DFT results

NbBi<sub>3</sub>O<sub>7</sub> in No. 20, +1.6% biaxial strain in the (010) plane
functional: GW (G₀W₀@r2SCAN)
calculated bandgap: 2.92 eV